When a free-standing (001) film of 2 cation layers cut from tetragonal (P42/nmc) ZrO2 (indexed on a 3.6 × 3.6 × 5.2 Å cell, bare) is calculated with r²SCAN+rVV10 (remark: not checked against measurements), the vertical distance from cation layer 1 to cation layer 2, counted from the surface and averaged over the upper and lower faces is 2.672 Å. When an isolated pair of neutral Kr and Xe atoms (lowest electronic state found, relative to the separate atoms) is calculated with scalar-relativistic ωB97M-V (remark: the same calculation in r2SCAN missed its lab check on noble gases' repulsion below 80 eV), the interaction potential at an internuclear distance of 3.5 Å is 0.066 eV and the interaction potential at an internuclear distance of 3.75 Å is 0.008 eV. When Pb on Al's site in zinc-blende AlAs [F-43m] is calculated with r²SCAN with HSE06 band edges (remark: a further charge may be stable; this method missed its lab check), the most positive stable charge state is 1 e and the minimum stable charge state is 0.00 e. When the elementary step CH₂CO* + * → CH₂* + CO* on Ru(0001) is calculated with harmonic transition-state theory on r²SCAN+rVV10//rev-vdW-DF2 (remark: the same calculation in rev-vdW-DF2 missed its lab check on barriers; no saddle, as the path falls straight to the products), the log10 of the forward rate coefficient in s⁻¹ at 200 °C is 9.8, the log10 of the forward rate coefficient in s⁻¹ at 300 °C is 10.5, the log10 of the forward rate coefficient in s⁻¹ at 400 °C is 11.0, the log10 of the site-normalized backward rate constant in s⁻¹ at unit coverages, 300 °C is 2.2 and the log10 of the probability of reaction per surface impingement from the gas at 300 °C is 0.0.